First-principles data

Compound & Space group & Functional & Compression modulus [GPa] \\
\hline
Ga₄Ge₃Li₄Si & P4̄3m & PET-OMat-S (machine-learned potential) & 55 \\